DFT results

| Formula | Space group | Functional | QP energy gap at the vertex-corrected QSGW level [eV] | Eg^dir (QSGW + vertex) [eV] | expt. |
|---|---|---|---|---|---|
| CaLaGa3OS6 | P21 | QSGW with the vertex | 4.79 | 4.79 | - |
| beta-gallium oxide | C2/m | QSGW with the vertex | 5.75 | 5.77 | band gap = 4.8 eV, smallest direct gap = 4.9 eV (β, ARPES) |
| In₂AlN₃ | Cmc2₁ | QSGW with the vertex | 2.76 | 2.76 | - |